Computed values

r2SCAN with half a core hole gives an O atom (neighbours Zn at 1.82 Å (which has 3 O), Ga at 1.88 Å (4 O), Zn at 1.90 Å (4 O); 2.99 Å from the defect) at an O vacancy (charge 0; the missing O was bonded to 2 Ga and 1 Zn; nearest metals Ga at 1.6 Å, Ga at 1.7 Å, Zn at 2.6 Å, Ga at 3.3 Å and Zn at 3.5 Å) in amorphous InGaZnO$_4$ with a low mass density of 5.24 g cm⁻³ (broadening = 1 eV, energy calibrated to expt. ZnO peak) (remark: such values missed their lab check; a learned potential made the glass) an onset of the O K-edge absorption (where the cross-section reaches 0.25 Mb) of 531.38 eV, a centroid of the O K-edge absorption (over 528 to 548 eV) of 539.12 eV, a peak energy of the O K-edge absorption (1st of 4 peaks) of 532.0 eV, a peak energy of the O K-edge absorption (2nd of 4 peaks) of 535.3 eV, a peak energy of the O K-edge absorption (3rd of 4 peaks) of 537.1 eV and a peak energy of the O K-edge absorption (4th of 4 peaks) of 543.5 eV.